Relaxed structures from a DFT study of interstitial Ar in B4C (Cm)

They can include metastable forms and reference structures, such as a clean host or a free molecule. Learned potentials proposed many of the starting structures, and made any amorphous part.

A periodic cell (ArB252C63, charge -2), relaxed in r2SCAN with forces of up to 0.11 eV/Å left:
316
Lattice="1.4589 0 13.2618 -10.6971 -8.391 -4.4211 10.6971 -8.391 4.4211" pbc="T T T"
B -8.322 -9.286 -3.061
B -8.317 -7.483 -3.057
B -5.389 -9.764 -2.145
B -5.371 -7.008 -2.137
B -4.513 -11.19 -1.63
B -8.883 -8.389 -1.611
B -4.448 -5.592 -1.611
B -6.304 -11.186 -1.51
B -6.281 -5.595 -1.492
C -5.277 -8.395 -1.328
B -2.233 -11.169 -0.812
B -6.607 -8.39 -0.827
C -3.584 -11.206 -0.338
C -7.943 -8.39 -0.312
C -3.578 -5.604 -0.301
B -2.068 -5.675 -0.153
B -0.004 -16.769 0.012
C -2.663 -13.982 -0.01
B -0.007 -11.186 0.023
B -4.431 -8.405 0.011
C -2.68 -8.433 -0.034
C -2.664 -2.727 -0.048
B 0.87 -15.337 0.543
B -3.52 -12.552 0.534
B 0.867 -12.624 0.544
B -3.541 -9.855 0.528
B -7.895 -9.753 0.547
B 0.867 -9.753 0.549
B -3.629 -6.967 0.515
B -3.527 -4.22 0.506
B 0.936 -4.12 0.505
B 0.864 -1.423 0.538
B -7.902 -7.03 0.551
B 0.903 -7.032 0.563
B -2.04 -7.635 1.302
B 2.452 -6.467 1.337
B -0.498 -4.442 1.341
B -1.953 -3.512 1.258
B -0.571 -15.857 1.447
B -2.005 -14.88 1.356
B -2.006 -13.081 1.357
B 2.379 -12.095 1.362
B -6.394 -10.292 1.366
B 2.377 -10.293 1.355
B -2.065 -9.401 1.361
B -4.99 -9.317 1.445
B -6.407 -6.504 1.403
B 2.42 -4.678 1.354
B -0.578 -0.875 1.443
B -0.571 -12.104 1.454
B -0.586 -10.296 1.464
B -4.992 -7.514 1.459
B -1.561 -5.827 1.552
B -0.433 -7.08 1.762
B -3.37 -7.014 2.217
B -3.291 -4.193 2.198
B 0.942 -15.353 2.29
B -3.445 -12.566 2.285
B 0.943 -12.611 2.291
B 5.326 -12.569 2.287
B -7.83 -9.772 2.294
B -3.501 -9.841 2.289
B 0.966 -9.754 2.304
B 5.315 -9.811 2.281
B 1.156 -7.092 2.326
B -7.868 -7.026 2.295
B 5.323 -6.968 2.278
B 0.961 -4.167 2.267
B 5.318 -4.216 2.276
B 0.94 -1.423 2.288
C -2.717 -5.609 2.717
B -2.567 -13.982 2.801
B 1.82 -11.191 2.81
B -2.602 -8.455 2.813
B 6.188 -8.385 2.793
B 0.006 -5.633 2.847
B 1.883 -5.592 2.769
B -2.535 -2.752 2.766
B 0.026 -11.187 2.922
B -4.376 -8.382 2.921
B 4.397 -8.392 2.92
C 1.07 -13.984 3.117
C -3.32 -11.21 3.119
C 5.439 -11.183 3.103
C -7.719 -8.399 3.126
C 1.209 -8.429 3.138
B -0.273 -8.185 3.067
C 5.445 -5.591 3.1
C 1.108 -2.802 3.114
B -0.251 -2.818 3.533
B -0.275 -13.974 3.588
B -4.661 -11.179 3.586
B 4.102 -11.191 3.591
B -9.06 -8.402 3.595
B 8.466 -8.399 3.598
Ar -4.698 -5.593 3.561
B 4.101 -5.592 3.58
C -1.517 -8.405 3.982
C -1.616 -13.982 4.091
C -6 -11.185 4.098
C 2.769 -11.195 4.107
C 7.12 -8.365 4.084
C 2.777 -5.596 4.112
C -1.582 -2.781 4.056
C -6.309 -5.593 4.251
B -2.282 -5.611 4.271
B 1.93 -13.984 4.441
C 3.674 -13.988 4.438
B -2.425 -11.171 4.421
C -0.696 -11.182 4.403
B 6.308 -11.177 4.428
C -5.128 -8.37 4.407
C 3.691 -8.4 4.434
C -0.617 -5.602 4.398
B 6.3 -5.591 4.434
B 1.947 -2.798 4.441
C 3.673 -2.797 4.417
B -6.862 -8.411 4.457
B 1.952 -8.426 4.464
B -1.509 -9.712 4.896
B 7.165 -9.715 4.947
B -1.512 -7.075 4.884
B -1.528 -4.157 4.915
B -1.569 -12.614 4.951
B 2.808 -12.552 4.97
B -5.956 -9.826 4.961
B 2.831 -9.838 4.984
B -6.082 -6.967 5.024
B 2.821 -6.968 4.97
B 7.179 -7.02 4.956
B 2.817 -4.237 4.966
B -4.466 -7.469 5.746
B -0.072 -15.884 5.769
B 4.311 -13.084 5.823
B -0.066 -12.08 5.769
B -0.046 -10.281 5.769
B -2.993 -10.246 5.831
B 8.668 -10.174 5.759
B -4.442 -9.272 5.761
B 4.328 -9.3 5.803
B 4.327 -7.499 5.793
B -2.993 -6.511 5.758
B -0.031 -6.51 5.762
B -3.001 -4.702 5.768
B -0.035 -4.697 5.767
B 4.316 -3.697 5.789
B -0.06 -0.903 5.775
B 1.335 -14.894 5.858
B 1.341 -13.071 5.858
B -3.009 -12.078 5.853
B 5.765 -12.091 5.878
B 5.744 -10.277 5.874
B -7.403 -9.332 5.885
B 1.378 -9.308 5.882
B -7.441 -7.525 5.917
B 1.38 -7.493 5.875
B 5.739 -6.503 5.871
B 5.736 -4.686 5.87
B 1.372 -3.71 5.871
B 1.36 -1.896 5.869
B -1.499 -12.601 6.698
B 2.841 -12.554 6.714
B -5.867 -9.816 6.709
B 2.886 -9.815 6.727
B -1.485 -9.749 6.677
B 7.238 -9.744 6.706
B -5.896 -6.977 6.732
B -1.492 -7.024 6.652
B 2.889 -6.974 6.717
B 7.256 -7.01 6.705
B -1.496 -4.18 6.663
B 2.881 -4.224 6.714
B -0.627 -11.178 7.213
B -4.993 -8.385 7.218
B 3.763 -8.395 7.239
B -0.619 -5.602 7.196
B 3.749 -2.799 7.231
B 1.893 -13.983 7.329
B 3.631 -13.987 7.27
B -2.416 -11.171 7.317
B 6.361 -11.213 7.33
B 10.715 -8.385 7.339
B -2.423 -5.603 7.271
B 6.332 -5.594 7.334
B 1.955 -2.808 7.344
B -6.795 -8.407 7.36
B 1.966 -8.389 7.352
C -1.369 -13.982 7.525
C -5.719 -11.193 7.525
C -1.357 -8.382 7.518
C 7.378 -8.374 7.537
C -5.763 -5.596 7.548
C 2.999 -5.597 7.542
C -1.366 -2.812 7.516
C 2.988 -11.189 7.554
B 1.642 -11.172 8.012
B -2.698 -8.375 7.994
B 6.037 -8.395 8.012
B 1.65 -5.603 8.013
C 0.308 -11.185 8.519
C -4.038 -8.385 8.505
C 4.706 -8.395 8.531
C 0.31 -5.598 8.512
C 1.207 -13.982 8.837
B -4.86 -11.183 8.847
C -3.133 -11.177 8.818
C 5.59 -11.213 8.829
C -7.511 -8.387 8.842
C 1.238 -8.385 8.843
B 8.254 -8.392 8.849
C 9.987 -8.389 8.826
C -3.143 -5.597 8.8
C 5.611 -5.594 8.825
C 1.231 -2.808 8.835
B -0.515 -13.981 8.86
B 3.847 -11.171 8.879
B -0.494 -8.379 8.853
B -4.873 -5.594 8.857
B 3.874 -5.595 8.86
B -0.498 -2.811 8.851
B 0.355 -15.42 9.386
B -3.993 -12.619 9.37
B 4.62 -12.615 9.449
B 0.357 -12.544 9.385
B 0.375 -9.819 9.381
B 4.747 -9.756 9.388
B 9.139 -9.831 9.362
B -3.992 -9.745 9.37
B -3.991 -7.024 9.374
B 4.751 -7.031 9.383
B 9.122 -6.954 9.373
B 0.371 -6.944 9.401
B 0.364 -4.251 9.401
B -3.992 -4.164 9.377
B 4.748 -4.157 9.378
B 0.372 -1.37 9.374
B 1.857 -14.89 10.218
B 1.858 -13.076 10.218
B -2.491 -12.08 10.19
B 6.235 -12.115 10.174
B -2.486 -10.282 10.191
B 6.252 -10.307 10.193
B 1.877 -9.272 10.212
B 1.869 -7.472 10.226
B -2.477 -6.491 10.193
B 6.266 -6.492 10.189
B -2.479 -4.697 10.192
B 6.267 -4.687 10.188
B 1.863 -3.723 10.223
B 1.875 -1.92 10.201
B -1.082 -14.89 10.291
B -1.083 -13.073 10.291
B 3.261 -12.054 10.339
B -5.437 -10.276 10.277
B 3.298 -10.252 10.31
B -1.067 -9.296 10.279
B 7.685 -9.314 10.273
B -1.067 -7.477 10.293
B 7.682 -7.488 10.28
B -5.432 -6.498 10.294
B 3.31 -6.503 10.295
B 3.308 -4.688 10.295
B -1.071 -3.71 10.293
B -1.067 -1.89 10.275
B 0.425 -15.405 11.137
B 0.426 -12.557 11.139
B 0.444 -9.809 11.13
B 4.827 -9.763 11.138
B 9.2 -9.823 11.117
B 4.838 -7.016 11.126
B 9.195 -6.97 11.122
B 4.833 -4.174 11.124
B 0.446 -1.376 11.119
B 4.802 -12.603 11.157
B 0.422 -6.939 11.178
B 0.408 -4.257 11.183
B 5.704 -11.195 11.645
B 10.068 -8.395 11.639
B 5.714 -5.593 11.634
B 1.31 -2.803 11.647
B 1.301 -13.982 11.655
B 1.31 -8.383 11.66
B 8.277 -8.399 11.748
B -0.483 -2.782 11.745
B -0.493 -13.982 11.762
B 3.901 -11.174 11.783
B -0.489 -8.398 11.752
B 3.924 -5.603 11.754
C 0.568 -11.184 11.967
C 4.964 -8.386 11.955
C 0.524 -5.604 12.047
B 3.597 -13.979 12.449
B 7.993 -11.21 12.425
B 3.619 -8.39 12.443
B 7.986 -5.585 12.419
B 3.632 -2.769 12.411
C 2.256 -13.981 12.939
C 6.655 -11.192 12.933
C 2.283 -8.405 12.933
C 11 -8.389 12.941
C 6.654 -5.592 12.931
C 2.297 -2.751 12.907
C 7.566 -8.395 13.243
C 3.219 -5.594 13.234
B 1.563 -5.529 13.206
C 3.185 -11.187 13.263
B 5.836 -8.39 13.273
B 6.703 -9.829 13.795
B 6.713 -6.957 13.791
B 8.213 -9.291 14.611
B 8.211 -7.494 14.612
B 5.264 -13.08 14.715
B 5.26 -9.298 14.703
B 5.286 -7.477 14.701
B 5.271 -3.695 14.701
C 11.268 -8.391 16.379

A periodic cell (ArB252C63, charge -1, net moment 1 μB), relaxed in r2SCAN:
316
Lattice="1.4589 0 13.2618 -10.6971 -8.391 -4.4211 10.6971 -8.391 4.4211" pbc="T T T"
B -8.325 -9.288 -3.06
B -8.32 -7.485 -3.058
B -5.39 -9.764 -2.145
B -5.374 -7.006 -2.138
B -4.514 -11.188 -1.63
B -8.886 -8.389 -1.612
B -4.459 -5.586 -1.619
B -6.305 -11.186 -1.509
B -6.286 -5.592 -1.494
C -5.275 -8.393 -1.326
B -2.231 -11.178 -0.827
B -6.61 -8.385 -0.837
C -3.577 -11.199 -0.338
C -7.943 -8.388 -0.315
C -3.589 -5.589 -0.311
B -2.087 -5.645 -0.181
B -0.006 -16.771 0.012
C -2.661 -13.979 -0.009
B -0.005 -11.187 0.019
B -4.423 -8.403 0.004
C -2.681 -8.43 -0.049
C -2.666 -2.727 -0.047
B 0.868 -15.339 0.542
B 0.866 -12.625 0.543
B -3.519 -12.548 0.535
B -7.892 -9.751 0.544
B -3.531 -9.844 0.52
B 0.874 -9.757 0.544
B -7.901 -7.028 0.549
B -3.617 -6.952 0.503
B 0.915 -7.044 0.54
B -3.537 -4.209 0.507
B 0.915 -4.143 0.507
B 0.861 -1.429 0.54
B -2.046 -7.627 1.29
B 2.446 -6.483 1.335
B -1.966 -3.517 1.265
B -0.573 -15.858 1.446
B -2.004 -14.878 1.356
B -2.005 -13.078 1.357
B 2.379 -12.095 1.361
B -6.389 -10.288 1.365
B 2.381 -10.294 1.356
B -2.037 -9.379 1.353
B -4.976 -9.31 1.445
B -6.406 -6.497 1.402
B 2.412 -4.693 1.356
B -0.519 -4.468 1.357
B -0.58 -0.876 1.443
B -0.572 -12.101 1.452
B -0.575 -10.294 1.457
B -4.98 -7.499 1.458
B -1.641 -5.836 1.557
B -0.419 -6.981 1.684
B -3.372 -7.005 2.222
B -3.309 -4.184 2.203
B 0.941 -15.354 2.289
B -3.444 -12.561 2.284
B 0.943 -12.612 2.29
B 5.322 -12.566 2.283
B -7.827 -9.769 2.293
B -3.478 -9.831 2.286
B 0.963 -9.765 2.3
B 5.316 -9.81 2.281
B 1.119 -7.103 2.322
B -7.867 -7.024 2.293
B 5.323 -6.968 2.28
B 0.962 -4.179 2.278
B 5.316 -4.216 2.277
B 0.936 -1.423 2.288
C -2.73 -5.602 2.727
B -2.566 -13.979 2.802
B 1.821 -11.193 2.811
B -2.59 -8.435 2.804
B 6.189 -8.384 2.794
B 1.874 -5.596 2.782
B -2.538 -2.749 2.77
B 0.027 -11.189 2.922
B -4.376 -8.38 2.917
B 4.399 -8.392 2.921
B 0.034 -5.61 2.891
C 1.069 -13.984 3.115
C -3.318 -11.198 3.114
C 5.438 -11.182 3.102
C -7.719 -8.397 3.124
C 1.204 -8.434 3.144
C 5.448 -5.591 3.102
C 1.096 -2.807 3.111
B -0.246 -8.194 3.159
B -0.276 -13.977 3.589
B -4.658 -11.184 3.592
B 4.101 -11.191 3.59
B -9.06 -8.399 3.595
B 8.466 -8.394 3.596
Ar -4.707 -5.59 3.569
B 4.109 -5.596 3.588
B -0.253 -2.794 3.561
C -1.517 -8.387 3.983
C -1.617 -13.979 4.092
C -5.998 -11.185 4.098
C 2.768 -11.193 4.107
C 7.121 -8.363 4.086
C 2.778 -5.597 4.109
C -1.589 -2.776 4.063
C -6.314 -5.591 4.253
B -2.287 -5.602 4.279
B 1.929 -13.983 4.44
C 3.673 -13.985 4.436
B -2.427 -11.167 4.419
C -0.697 -11.178 4.4
B 6.304 -11.171 4.428
C -5.127 -8.369 4.406
C 3.694 -8.398 4.434
C -0.618 -5.595 4.409
B 6.304 -5.589 4.435
B 1.945 -2.799 4.439
C 3.673 -2.795 4.414
B -6.863 -8.411 4.455
B 1.966 -8.421 4.468
B -1.571 -12.611 4.949
B -1.51 -9.712 4.896
B 7.166 -9.713 4.948
B -1.513 -7.059 4.894
B -1.531 -4.148 4.921
B 2.806 -12.55 4.97
B -5.956 -9.825 4.96
B 2.832 -9.839 4.985
B -6.085 -6.966 5.025
B 2.825 -6.965 4.972
B 7.18 -7.017 4.957
B 2.816 -4.235 4.965
B -4.468 -7.467 5.747
B -0.072 -15.882 5.77
B 4.306 -13.079 5.824
B -0.067 -12.077 5.767
B -0.046 -10.277 5.768
B -2.995 -10.241 5.828
B 8.668 -10.176 5.761
B -4.443 -9.27 5.76
B 4.328 -9.296 5.803
B 4.329 -7.495 5.795
B -2.996 -6.506 5.762
B -0.03 -6.505 5.77
B -3.004 -4.698 5.771
B -0.036 -4.692 5.774
B 4.318 -3.695 5.786
B -0.061 -0.9 5.776
B 1.335 -14.893 5.857
B 1.339 -13.069 5.856
B -3.011 -12.073 5.85
B 5.757 -12.085 5.88
B 5.743 -10.272 5.875
B -7.403 -9.332 5.884
B 1.378 -9.304 5.881
B -7.443 -7.526 5.916
B 1.382 -7.49 5.876
B 5.741 -6.499 5.872
B 5.738 -4.682 5.869
B 1.374 -3.708 5.873
B 1.362 -1.893 5.868
B -1.5 -12.597 6.696
B 2.838 -12.552 6.713
B -5.868 -9.815 6.708
B 2.885 -9.813 6.727
B -1.486 -9.745 6.677
B 7.238 -9.74 6.707
B -5.898 -6.976 6.733
B -1.493 -7.019 6.657
B 2.889 -6.971 6.718
B 7.257 -7.007 6.706
B -1.497 -4.176 6.668
B 2.883 -4.221 6.714
B -0.628 -11.175 7.212
B -4.994 -8.384 7.217
B 3.763 -8.392 7.239
B -0.62 -5.598 7.201
B 3.752 -2.797 7.23
B 1.89 -13.982 7.328
B 3.627 -13.984 7.269
B -2.419 -11.167 7.316
B 6.355 -11.207 7.333
B 10.713 -8.385 7.339
B -2.425 -5.6 7.274
B 6.333 -5.59 7.335
B 1.957 -2.805 7.345
B -6.797 -8.407 7.359
B 1.966 -8.387 7.351
C -1.371 -13.977 7.524
C -5.725 -11.191 7.525
C -1.36 -8.379 7.516
C 7.378 -8.371 7.537
C -5.764 -5.595 7.546
C 2.999 -5.594 7.543
C -1.366 -2.808 7.519
C 2.986 -11.187 7.553
B 1.641 -11.174 8.012
B -2.701 -8.376 7.996
B 6.038 -8.391 8.014
B 1.651 -5.599 8.015
C 0.306 -11.184 8.516
C -4.041 -8.385 8.505
C 4.705 -8.393 8.53
C 0.31 -5.596 8.513
C 1.205 -13.982 8.835
B -4.866 -11.184 8.848
C -3.137 -11.177 8.817
C 5.587 -11.21 8.83
C -7.512 -8.392 8.841
B -0.495 -8.379 8.85
C 1.237 -8.383 8.84
C 9.986 -8.386 8.828
C -3.146 -5.596 8.8
C 5.61 -5.591 8.826
C 1.232 -2.807 8.836
B -0.517 -13.98 8.859
B 3.844 -11.169 8.878
B 8.252 -8.388 8.851
B -4.876 -5.593 8.855
B 3.873 -5.593 8.86
B -0.497 -2.81 8.853
B 0.354 -15.418 9.385
B -3.995 -12.619 9.37
B 0.355 -12.543 9.383
B 0.373 -9.819 9.377
B 4.746 -9.754 9.386
B 9.135 -9.824 9.367
B -3.998 -9.746 9.369
B -3.994 -7.024 9.373
B 4.751 -7.029 9.382
B 9.121 -6.951 9.375
B 0.369 -6.943 9.397
B -3.996 -4.162 9.374
B 0.364 -4.25 9.4
B 4.747 -4.156 9.379
B 0.373 -1.369 9.376
B 4.616 -12.612 9.45
B 1.856 -14.889 10.217
B 1.857 -13.075 10.216
B -2.493 -12.08 10.189
B 6.232 -12.112 10.174
B -2.49 -10.282 10.189
B 6.252 -10.304 10.192
B 1.876 -9.271 10.207
B 1.868 -7.471 10.223
B -2.48 -6.489 10.191
B 6.267 -6.489 10.189
B -2.482 -4.694 10.189
B 6.266 -4.684 10.188
B 1.864 -3.724 10.223
B 1.876 -1.921 10.203
B -1.083 -14.889 10.291
B -1.084 -13.072 10.29
B 3.258 -12.052 10.339
B -5.443 -10.278 10.279
B 3.296 -10.25 10.308
B -1.069 -9.296 10.275
B 7.682 -9.31 10.275
B -1.07 -7.476 10.289
B 7.681 -7.485 10.282
B -5.435 -6.498 10.293
B 3.309 -6.503 10.295
B 3.307 -4.688 10.296
B -1.072 -3.711 10.294
B -1.066 -1.89 10.277
B 0.425 -15.405 11.136
B 0.426 -12.558 11.137
B 0.443 -9.81 11.125
B 4.826 -9.763 11.136
B 9.199 -9.819 11.12
B 4.839 -7.015 11.124
B 9.195 -6.967 11.123
B 4.832 -4.173 11.125
B 0.447 -1.377 11.121
B 4.8 -12.602 11.157
B 0.418 -6.941 11.171
B 0.41 -4.256 11.181
B 5.702 -11.194 11.644
B 10.068 -8.392 11.641
B 5.715 -5.592 11.634
B 1.309 -2.807 11.649
B 1.301 -13.982 11.654
B -0.488 -8.397 11.742
B 1.308 -8.384 11.653
B -0.484 -2.783 11.745
B -0.493 -13.981 11.762
B 3.901 -11.173 11.783
B 8.276 -8.395 11.75
B 3.926 -5.603 11.752
C 0.572 -11.183 11.963
C 4.971 -8.385 11.952
C 0.52 -5.608 12.045
B 3.595 -13.981 12.447
B 7.992 -11.204 12.427
B 3.623 -8.405 12.419
B 7.985 -5.585 12.421
B 3.625 -2.77 12.405
C 2.255 -13.982 12.939
C 6.653 -11.19 12.933
C 2.288 -8.41 12.924
C 11.001 -8.388 12.943
C 6.652 -5.592 12.932
C 2.292 -2.771 12.918
C 7.565 -8.393 13.245
B 1.554 -5.572 13.203
C 3.227 -5.606 13.242
C 3.187 -11.187 13.262
B 5.836 -8.39 13.273
B 6.704 -9.828 13.796
B 6.711 -6.956 13.792
B 8.214 -9.291 14.613
B 8.21 -7.492 14.613
B 5.261 -13.079 14.713
B 5.262 -9.299 14.704
B 5.286 -7.482 14.703
B 5.267 -3.699 14.702
C 11.268 -8.392 16.378

A periodic cell (ArB252C63, charge +1, net moment 1 μB), relaxed in r2SCAN with forces of up to 0.15 eV/Å left:
316
Lattice="1.4589 0 13.2618 -10.6971 -8.391 -4.4211 10.6971 -8.391 4.4211" pbc="T T T"
B -8.323 -9.29 -3.059
B -8.33 -7.488 -3.064
B -5.387 -9.763 -2.143
B -5.397 -7.015 -2.147
B -4.507 -11.182 -1.625
B -8.887 -8.388 -1.614
B -4.522 -5.595 -1.646
B -6.299 -11.184 -1.504
B -6.315 -5.594 -1.505
C -5.268 -8.391 -1.319
B -2.227 -11.19 -0.837
B -6.609 -8.385 -0.841
B -2.19 -5.592 -0.511
C -3.629 -5.595 -0.354
C -3.567 -11.193 -0.331
C -7.942 -8.386 -0.32
C -2.659 -8.408 -0.052
C -2.663 -2.782 -0.054
C -2.657 -13.985 -0.009
B -0.011 -11.189 0.01
B -4.406 -8.399 0.001
B 0.856 -15.345 0.54
B 0.856 -12.625 0.54
B -3.515 -12.55 0.536
B -3.512 -9.833 0.52
B 0.865 -9.754 0.539
B -7.884 -9.747 0.541
B -7.904 -7.028 0.544
B -3.563 -6.966 0.498
B 0.932 -7.042 0.51
B -3.57 -4.225 0.495
B 0.938 -4.145 0.508
B 0.866 -1.433 0.54
B -1.995 -9.33 1.335
B -2.003 -7.552 1.282
B 2.425 -6.5 1.346
B 2.428 -4.688 1.347
B -2.008 -3.633 1.283
B -1.994 -1.858 1.337
B -0.583 -15.874 1.446
B -2.005 -14.886 1.356
B -2.005 -13.084 1.355
B -0.583 -12.097 1.446
B 2.367 -12.09 1.357
B -6.375 -10.281 1.363
B -0.574 -10.288 1.44
B 2.373 -10.289 1.361
B -4.952 -9.295 1.448
B -6.408 -6.495 1.399
B -0.442 -6.521 1.424
B -0.422 -4.667 1.431
B -0.573 -0.9 1.441
B -4.96 -7.48 1.458
B -1.85 -5.55 1.594
B -3.365 -6.995 2.229
B -3.369 -4.192 2.233
B 0.932 -15.36 2.286
B -3.44 -12.561 2.283
B 0.932 -12.61 2.287
B 5.301 -12.564 2.273
B -7.818 -9.763 2.29
B -3.436 -9.813 2.28
B 0.94 -9.767 2.287
B 5.309 -9.816 2.278
B -7.873 -7.027 2.288
B 1.007 -7.019 2.301
B 5.322 -6.973 2.282
B 1.014 -4.167 2.302
B 5.323 -4.215 2.282
B 0.941 -1.42 2.289
B -2.565 -13.985 2.801
B 1.809 -11.19 2.807
B -2.536 -8.406 2.779
B 6.189 -8.397 2.796
C -2.782 -5.594 2.793
B 1.909 -5.595 2.797
B -2.539 -2.779 2.782
B 0.012 -11.187 2.918
B -4.357 -8.373 2.916
B 4.397 -8.395 2.917
B 0.152 -5.594 2.976
C 1.059 -13.985 3.107
C -3.314 -11.184 3.104
C 5.428 -11.188 3.102
C -7.721 -8.394 3.124
C 1.093 -8.388 3.111
C 5.465 -5.594 3.098
C 1.094 -2.799 3.113
B -0.283 -13.984 3.589
B -4.655 -11.186 3.59
B 4.086 -11.194 3.579
B -9.063 -8.396 3.595
B -0.246 -8.42 3.598
B 8.47 -8.388 3.583
Ar -4.743 -5.594 3.594
B 4.141 -5.594 3.607
B -0.244 -2.766 3.6
C -1.622 -13.985 4.095
C -5.992 -11.185 4.098
C 2.754 -11.192 4.101
C -1.592 -8.397 4.069
C 7.131 -8.387 4.09
C 2.805 -5.594 4.112
C -1.592 -2.79 4.069
B -2.293 -5.593 4.316
B 1.918 -13.985 4.434
C 3.66 -13.985 4.429
B -2.448 -11.183 4.427
C -0.715 -11.188 4.405
B 6.287 -11.179 4.422
C -5.122 -8.369 4.408
B 1.951 -8.391 4.442
C 3.678 -8.395 4.413
B 10.686 -8.389 4.431
C -0.612 -5.594 4.429
B 6.314 -5.594 4.433
B 1.952 -2.796 4.443
C 3.679 -2.794 4.414
B -6.865 -8.412 4.453
B -1.567 -9.752 4.948
B 7.186 -9.748 4.94
B -1.528 -7.042 4.94
B -1.528 -4.146 4.94
B -1.58 -12.622 4.954
B 2.793 -12.55 4.965
B -5.959 -9.826 4.958
B 2.812 -9.832 4.962
B -6.101 -6.967 5.032
B 2.823 -6.958 4.968
B 7.182 -7.03 4.958
B 2.823 -4.23 4.968
B -0.076 -15.889 5.768
B 4.288 -13.084 5.821
B -0.076 -12.081 5.768
B -0.062 -10.282 5.775
B -4.452 -9.275 5.768
B 4.321 -9.297 5.784
B -4.476 -7.469 5.754
B 4.327 -7.497 5.784
B -3.01 -6.497 5.786
B -0.032 -6.501 5.789
B -3.01 -4.69 5.786
B -0.032 -4.686 5.789
B 4.327 -3.691 5.784
B -0.062 -0.906 5.776
B 1.328 -14.898 5.851
B 1.328 -13.072 5.851
B -3.019 -12.087 5.858
B 5.735 -12.099 5.879
B -3.02 -10.263 5.853
B 5.744 -10.283 5.869
B -7.407 -9.332 5.883
B 1.367 -9.298 5.868
B -7.453 -7.531 5.92
B 1.381 -7.483 5.877
B 5.742 -6.503 5.866
B 5.742 -4.685 5.866
B 1.381 -3.705 5.877
B 1.368 -1.889 5.868
B -1.506 -12.604 6.702
B 2.824 -12.552 6.709
B -5.879 -9.816 6.709
B -1.502 -9.755 6.698
B 2.878 -9.816 6.712
B 7.26 -9.765 6.701
B -5.907 -6.98 6.735
B -1.499 -7.015 6.682
B 2.892 -6.971 6.715
B 7.257 -7.017 6.705
B -1.499 -4.172 6.682
B 2.892 -4.216 6.715
B -0.633 -11.181 7.219
B -5.003 -8.387 7.221
B 3.762 -8.397 7.228
B -0.622 -5.594 7.214
B 3.762 -2.791 7.228
B 1.876 -13.985 7.323
B 3.61 -13.985 7.268
B -2.425 -11.178 7.329
B 6.337 -11.203 7.338
B 1.966 -8.389 7.343
B 10.71 -8.392 7.34
B -2.428 -5.594 7.289
B 6.334 -5.594 7.334
B 1.966 -2.798 7.343
B -6.804 -8.41 7.361
C -1.375 -13.985 7.523
C -5.725 -11.194 7.527
C 2.976 -11.185 7.545
C -1.37 -8.381 7.524
C 7.383 -8.395 7.526
C -5.775 -5.594 7.538
C 3.007 -5.594 7.535
C -1.37 -2.806 7.524
B 1.634 -11.183 8.015
B -2.712 -8.383 8.005
B 6.042 -8.391 8.012
B 1.661 -5.594 8.012
C 0.3 -11.187 8.522
C -4.052 -8.388 8.507
C 4.705 -8.393 8.519
C 0.319 -5.594 8.509
C 4.354 -13.985 8.68
C 1.198 -13.985 8.833
C -3.138 -11.182 8.824
C 5.573 -11.21 8.829
C -7.518 -8.399 8.84
B -0.498 -8.377 8.849
C 1.234 -8.381 8.83
B 8.25 -8.395 8.848
C 9.982 -8.391 8.827
B -4.89 -5.594 8.848
C -3.157 -5.594 8.8
C 5.613 -5.594 8.823
B -0.498 -2.81 8.849
C 1.235 -2.807 8.83
B -0.524 -13.985 8.859
B -4.865 -11.186 8.85
B 3.831 -11.167 8.874
B 3.878 -5.594 8.854
B 0.348 -15.421 9.384
B -3.991 -12.621 9.373
B 0.348 -12.549 9.384
B 0.37 -9.818 9.373
B 4.738 -9.752 9.379
B 9.13 -9.827 9.369
B -3.999 -9.747 9.371
B -4.009 -7.027 9.367
B 4.753 -7.03 9.376
B 9.117 -6.957 9.374
B 0.372 -6.94 9.385
B -4.009 -4.161 9.367
B 0.372 -4.247 9.385
B 4.754 -4.158 9.376
B 0.371 -1.37 9.373
B 4.595 -12.612 9.453
B 1.851 -14.892 10.214
B 1.851 -13.078 10.214
B -2.491 -12.079 10.192
B 6.221 -12.11 10.175
B -2.489 -10.28 10.19
B 6.244 -10.303 10.189
B 1.876 -9.269 10.197
B 1.876 -7.472 10.208
B -2.496 -6.492 10.182
B 6.267 -6.495 10.186
B -2.496 -4.696 10.183
B 6.268 -4.693 10.186
B 1.876 -3.716 10.208
B 1.876 -1.918 10.198
B -1.089 -14.893 10.292
B -1.089 -13.076 10.292
B 3.244 -12.048 10.341
B -5.441 -10.278 10.283
B 3.289 -10.247 10.305
B -1.069 -9.292 10.276
B 7.677 -9.316 10.274
B -1.072 -7.47 10.284
B 7.678 -7.492 10.278
B -5.453 -6.502 10.283
B 3.313 -6.501 10.29
B 3.313 -4.687 10.29
B -1.072 -3.717 10.283
B -1.07 -1.895 10.276
B 0.422 -15.407 11.134
B 0.423 -12.562 11.133
B 0.446 -9.81 11.12
B 4.818 -9.762 11.13
B 9.194 -9.823 11.12
B 0.431 -6.95 11.148
B 4.84 -7.016 11.12
B 9.191 -6.974 11.123
B 0.43 -4.237 11.147
B 4.84 -4.171 11.119
B 0.446 -1.377 11.119
B 4.789 -12.598 11.156
B 5.693 -11.191 11.642
B 1.315 -8.382 11.643
B 10.064 -8.398 11.64
B 5.721 -5.594 11.632
B 1.315 -2.805 11.642
B 1.298 -13.985 11.653
B -0.478 -8.393 11.737
B 8.271 -8.401 11.75
B 3.942 -5.594 11.743
B -0.478 -2.795 11.736
B -0.494 -13.985 11.762
B 3.892 -11.169 11.782
C 4.971 -8.386 11.948
C 0.575 -11.182 11.953
C 0.55 -5.593 12.013
B 3.586 -13.985 12.444
B 7.985 -11.196 12.426
B 3.622 -8.417 12.397
B 7.984 -5.594 12.425
B 3.623 -2.769 12.396
C 2.248 -13.985 12.94
C 6.645 -11.191 12.928
C 2.287 -8.399 12.925
C 10.997 -8.392 12.942
C 6.65 -5.594 12.936
C 2.288 -2.788 12.925
C 7.558 -8.397 13.245
B 1.579 -5.593 13.201
C 3.253 -5.594 13.233
C 3.179 -11.18 13.261
B 5.831 -8.393 13.271
B 6.697 -9.832 13.792
B 6.705 -6.958 13.794
B 8.208 -9.299 14.611
B 8.206 -7.499 14.613
B 5.244 -13.077 14.704
B 5.255 -9.301 14.704
B 5.277 -7.491 14.705
B 5.278 -3.698 14.705
C 11.272 -8.397 16.374
